First-principles data

1. YNi4Sn6 intermetallic [I-42m], (001) facet, t_film = 4.6 Å: DFT-HSE06 DOS within ~0.2 eV of EF 0.445 states/eV per atom
2. ordered InAs0.25Sb0.75 [P-1], neutral In antisite on the Sb site (site 1 of 2), 32 atoms/cell: DFT-PBEsol average nearest-neighbor outward relaxation at the defect site 0.160 Å, maximum change in position of a host atom 0.219 Å